Calculated properties

Ag2AsLiSe3Te (P1); optB88-vdW (remark: doubtful: it includes the strain energy of another functional's geometry); excess enthalpy over a mechanical mixture of I-4 Ag2LiAsSe4 and I-4 Ag2LiAsTe4: -4.119 meV atom⁻¹